{"compound": "distorted bare cubic TaN(100) surface", "system": "pentakis(dimethylamido)tantalum adsorbed on a full inhibitor layer of bis(dimethylamino)dimethylsilane (bound by SiMe2(NMe2)2 → SiC4H12N* + C2H6N*; 1.3 per nm²), less one molecule per cell,, 1.54 nm² slab cell, gas phase at 10 Pa", "method": "transition-state theory on rev-vdW-DF2//r²SCAN+rVV10", "remark": "not checked against measurements; its electronic state is in doubt; the ideal slab's distortion is peculiar to this cell; with estimated vibrations", "log10 of the equilibrium fractional coverage by the intact molecule, ignoring reactions (250 °C)": -5.2}
{"compound": "non-crystalline HfO₂ with 6.7 surface OH groups per square nanometer", "system": "MoO2Cl2 adsorbed on a full inhibitor layer of bis(dimethylamino)dimethylsilane (bound by SiMe2(NMe2)2 + H* → SiC4H12N* + C2H7N; 1.7 per nm²), less one molecule per cell,, 1.19 nm² slab cell, gas phase at 10 Pa", "method": "transition-state theory on HSE06-D3(BJ)//r²SCAN+rVV10", "remark": "not checked against measurements; one patch of a glass that a learned potential made; with estimated vibrations", "log10 of the equilibrium fractional coverage by the intact molecule, ignoring reactions (400 °C)": -2.4}
{"compound": "bare W(110) surface", "system": "WOCl4 adsorbed on a full inhibitor layer of aniline (bound by aniline → C6H6N* + ½ H2; 2.7 per nm²), 1.48 nm² slab cell, gas phase at 10 Pa", "method": "transition-state theory on optB88-vdW//r²SCAN+rVV10", "remark": "not checked against measurements; each molecule is taken to wait as the bound ion; the adsorbed precursor is ionized, so this holds only at about one per cell; with estimated vibrations", "log10 of the equilibrium fractional coverage by the intact molecule, ignoring reactions (400 °C)": -0.2}
{"compound": "disordered RuO₂ on Ru(0001) with an OH density of 3.8 nm⁻² (ruthenium native-oxide model)", "system": "tetrakis(dimethylamido)hafnium adsorbed on a full inhibitor layer of butanethiol (bound by BuSH + OH* → C4H9S* + H2O; 3.8 per nm²), less one molecule per cell,, 1.57 nm² slab cell, gas phase at 10 Pa", "method": "transition-state theory on optB88-vdW//r²SCAN+rVV10", "remark": "not checked against measurements; its electronic state is in doubt; one patch of a glass that a learned potential made; the reference layer relaxed to a lower form; with estimated vibrations", "log10 of the equilibrium fractional coverage by the intact molecule, ignoring reactions (250 °C)": -2.3}
{"compound": "Cl-covered α-cristobalite SiO₂(101) (Cl coverage 4.9 nm⁻²)", "system": "methoxo(methyl)bis(methylcyclopentadienyl)hafnium adsorbed, 1.63 nm² slab cell, gas phase at 10 Pa", "method": "transition-state theory on rev-vdW-DF2//r²SCAN+rVV10", "remark": "not checked against measurements", "log10 of the equilibrium fractional coverage by the intact molecule, ignoring reactions (250 °C)": -9.7}
{"compound": "bare Ru(0001) surface", "system": "bis(ethylcyclopentadienyl)ruthenium adsorbed on a full inhibitor layer of CF3C2H4SH (bound by CF3C2H4SH → C3H4SF3* + ½ H2; 5.7 per nm²), less one molecule per cell,, 1.57 nm² slab cell, gas phase at 10 Pa", "method": "transition-state theory on optB88-vdW//r²SCAN+rVV10", "remark": "not checked against measurements; the reference layer relaxed to a lower form; with estimated vibrations", "log10 of the equilibrium fractional coverage by the intact molecule, ignoring reactions (250 °C)": -6.0}
{"compound": "Si0.5Ge0.5(100), with OH on each dimer's Si and H on its Ge, on alternate sides of the row", "system": "MoO2Cl2 adsorbed, 1.22 nm² cell, gas at 10 Pa", "method": "transition-state theory on HSE06-D3(BJ)//r²SCAN+rVV10", "remark": "not checked against measurements; a lower, reacted state exists; one random arrangement of the alloy", "log10 of the equilibrium fractional coverage by the intact molecule, ignoring reactions (250 °C)": -4.3}
{"compound": "non-crystalline InGaZnO₄ with 6.9 surface OH groups per square nanometer", "system": "(cyclopentadienyl)tris(dimethylamido)hafnium adsorbed, 1.16 nm² slab cell, gas phase at 10 Pa", "method": "transition-state theory on optB88-vdW//r²SCAN+rVV10", "remark": "not checked against measurements; one patch of a glass that a learned potential made; the slab has a lower form", "log10 of the equilibrium fractional coverage by the intact molecule, ignoring reactions (250 °C)": 0.0}